DFT results

tetragonal Pd$_{6}$AgSb (space group P4/mmm, tetragonal), substitutional Li on the Ag site (Li$_{\mathrm{Ag}}$), 1-in-4 replacement | r2SCAN+SOC (remark: doubtful: it includes the strain energy of another functional's geometry) | substitution energy: -0.8 eV